| Formula | Symmetry | System | Functional | Result |
|---|---|---|---|---|
| TiTaGe2Si2 | C2 | - | DFT (LDA) | density of states within about 0.2 eV of the Fermi level 0.290 states/eV per atom |
| Mo2Ru3Co | Cm, monoclinic | +2.4% uniaxial strain along [010] | DFT-PBE | density of states within about 0.2 eV of the Fermi level 1.068 states/eV per atom; energy relative to the unstrained cell 7.289 meV/atom; uniaxial stress, positive in tension 6.729 GPa |